First-principles data

compound & space group & theory & calculated band gap [eV] & expt. \\
\hline
A-type Y$_{2}$O$_{3}$ & - & r²SCAN & 4.7 & Y2O3 (Ia-3): band gap 5.6 eV (approximate value) \\
Li$_{7}$AsSe$_{2}$ & I4/mmm, tetragonal & r2SCAN+rVV10 & 1.8 & - \\
ThNH & F$\bar{4}$3m, cubic & r2SCANh & 3.4 & - \\
FeCo$_{2}$ & Pnma, orthorhombic & GGA-PBE & 0.0 & - \\